First-principles data

VMoW2Te8 (P3m1) by r²SCAN+rVV10 -> largest local spin magnetic moment μ_spin 1.233 μB
MnSn2O2Cl2 (C2/m), sheet, 2 layers by HSE06 hybrid DFT (remark: not the ground state) -> largest local spin magnetic moment μ_spin 4.345 μB
NiCs2Cl5 (I4mm) by GGA-PBEsol -> largest local spin magnetic moment μ_spin 0.646 μB
Ac2CoSnO6 (C2/m) by r²SCAN+rVV10 (remark: not the ground state) -> largest local spin magnetic moment μ_spin 2.629 μB
CrNaCs2F6 (Fm-3m), (110) surface plane, 9.2 Å film by HSEsol -> largest local spin magnetic moment μ_spin 2.583 μB
CuBa2P2O8, (001) thin film, about 13 Å thick, with S for the outermost O by HSE06 hybrid DFT -> largest local spin magnetic moment μ_spin 0.764 μB
K2H2VOF5 (C2/c) by r2SCAN meta-GGA -> largest local spin magnetic moment μ_spin 1.622 μB
Al3CrZn2O8 (R-3m) by SCAN+rVV10 -> largest local spin magnetic moment μ_spin 2.842 μB
open-framework Si (Si24), substitutional silver (AgSi) (site 1 of 3), 2.78% Ag by TPSS -> largest local spin magnetic moment μ_spin 0.093 μB
FeCo2InN (P4/mmm) by HSE03 -> largest local spin magnetic moment μ_spin 2.448 μB
AlFeF6 (R-3) by r²SCAN+rVV10 -> largest local spin magnetic moment μ_spin 4.220 μB
Sr4RuGaO8 (Cmmm) by rMS-RPBEl (remark: not the ground state) -> largest local spin magnetic moment μ_spin 1.947 μB